Simulation summary

ZrVI6 (space group P-31m), at a pressure of 4 GPa | rVV10 (remark: not the ground state) | computed band gap 0.0 eV
BaLaNi2As2 (space group P-3m1) | GGA-PBEsol | elastic constant C33 122.6 GPa | elastic constant C44 38.70 GPa | Poisson's ratio (Hill average) 0.301 | longitudinal speed of sound in a polycrystal 4.410 km/s | transverse speed of sound in a polycrystal 2.352 km/s | elastic Debye temperature 281.4 K